{"formula": "Mg2NiAu4", "sg": "I4/mmm", "xc": "r²SCAN+rVV10", "formation energy per atom [eV atom⁻¹]": -0.31}
{"formula": "Sn2STeSe2", "sg": "Cm", "xc": "optPBE-vdW", "remark": "without LO-TO splitting", "highest-frequency Γ mode without LO–TO splitting [cm-1]": 322}
{"formula": "Cd2Mg3ZnO6", "sg": "P1", "xc": "r²SCAN0", "calculated minimum direct band gap [eV]": 3.826}
{"formula": "Ta4SnC2P", "sg": "P-6m2", "xc": "HSE06", "remark": "without LO-TO splitting", "highest-frequency Γ mode without LO–TO splitting [cm-1]": 669}
{"formula": "SrCoIn2", "sg": "Cmcm", "xc": "PET-OMat-S (machine-learned potential)", "θ_D from the mean sound velocity [K]": 218.0}
{"formula": "β-HfMo2O8", "sg": "C2/c", "case": "(001)-plane biaxial strain: +1%", "xc": "PET-OMAD-S (machine-learned potential)", "mean atomic volume [Å3/atom]": 12.9}
{"formula": "Mg2YAg", "sg": "F-43m", "xc": "r²SCAN", "formation energy per atom [eV atom⁻¹]": -0.19}
{"formula": "Ag2InSn", "sg": "Amm2", "xc": "SG4", "density of electronic states g(E) within roughly 0.2 eV on either side of the Fermi level [states/eV per atom]": 0.331, "mean Fermi speed [10⁵ m/s]": 9.492}
{"formula": "BaGeAs2O8", "sg": "C2/m", "xc": "GGA-PBEsol", "remark": "without LO-TO splitting", "highest-frequency Γ mode without LO–TO splitting [cm-1]": 897}
{"formula": "BaSrLa4Cd2O10", "sg": "I422", "xc": "WC", "remark": "doubtful: it includes the strain energy of another functional's geometry", "formation energy per atom [eV atom⁻¹]": -2.88}
{"formula": "LaGe2TaO8", "sg": "I-4m2", "xc": "GGA-PBEsol", "formation energy per atom [eV atom⁻¹]": -2.34}
{"formula": "4H-Cu", "xc": "TM", "density of electronic states g(E) within roughly 0.2 eV on either side of the Fermi level [states/eV per atom]": 0.312, "energy relative to fcc [meV/atom]": 2.58}